First-principles data

Within r2SCAN meta-GGA, the point defect He_i in Mg3Hf3Ni15Si7 (space group R3m) is found to have a He binding energy (one added atom) of -1.60 eV, a ΔV_rel(He_i) of 4.1 Å3 and a He-induced change in net cell magnetic moment (one atom added) of 0.00 Bohr magnetons. Within r2SCAN meta-GGA, interstitial He in ScTi8N11 (space group P-1) is found to have a He binding energy (one added atom) of -0.89 eV, a ΔV_rel(He_i) of 2.4 Å3 and a He-induced change in net cell magnetic moment (one atom added) of 0.00 Bohr magnetons. Interstitial He in ScHf8N11 (space group Cm) was studied in r2SCAN meta-GGA, where its He binding energy (one added atom) equals -1.97 eV, its ΔV_rel(He_i) equals 7.9 Å3 and its He-induced change in net cell magnetic moment (one atom added) equals 0.00 Bohr magnetons. Within r2SCAN meta-GGA, the point defect He_i in Sr2Pa2O7 (space group Fd-3m) is found to have a He binding energy (one added atom) of -0.67 eV, a ΔV_rel(He_i) of 2.7 Å3 and a He-induced change in net cell magnetic moment (one atom added) of 0.00 Bohr magnetons. Interstitial He in Zr8Pb5C6 (space group P2/m) was studied in r2SCAN meta-GGA (remark: in a cell of 38 atoms), where its He binding energy (one added atom) equals -0.23 eV and its ΔV_rel(He_i) equals 2.6 Å3. Within r2SCAN meta-GGA, the point defect He_i in Hf5Ti2N8 (space group C2/m) is found to have a He binding energy (one added atom) of -0.76 eV, a ΔV_rel(He_i) of 1.5 Å3 and a He-induced change in net cell magnetic moment (one atom added) of 0.00 Bohr magnetons. The point defect He_i in KTaN2 (space group I-42d) was studied in r2SCAN meta-GGA, where its He binding energy (one added atom) equals -0.63 eV, its ΔV_rel(He_i) equals 3.1 Å3 and its He-induced change in net cell magnetic moment (one atom added) equals 0.00 Bohr magnetons. Within r2SCAN meta-GGA, the point defect He_i in GaAsO4 (space group I41md) is found to have a He binding energy (one added atom) of -2.17 eV, a ΔV_rel(He_i) of 5.9 Å3 and a He-induced change in net cell magnetic moment (one atom added) of 0.00 Bohr magnetons. The point defect He_i in Sc3Zr6C8 (space group P1) was studied in DFT-LDA, where its He binding energy (one added atom) equals -0.46 eV, its ΔV_rel(He_i) equals 2.2 Å3 and its He-induced change in net cell magnetic moment (one atom added) equals 0.76 Bohr magnetons. Within r2SCAN meta-GGA, the point defect He_i in Ta5P4 (space group I4/m) (remark: in a cell of 18 atoms) is found to have a He binding energy (one added atom) of -0.84 eV and a ΔV_rel(He_i) of 4.3 Å3. The point defect He_i in Ti3N4 (space group C2/m) was studied in r2SCAN meta-GGA (remark: in a cell of 21 atoms), where its He binding energy (one added atom) equals -0.99 eV and its ΔV_rel(He_i) equals 2.5 Å3. The point defect He_i in Ba2AcSF5 (space group P4/nmm) was studied in r2SCAN meta-GGA, where its He binding energy (one added atom) equals -0.12 eV, its ΔV_rel(He_i) equals 1.2 Å3 and its He-induced change in net cell magnetic moment (one atom added) equals 0.00 Bohr magnetons.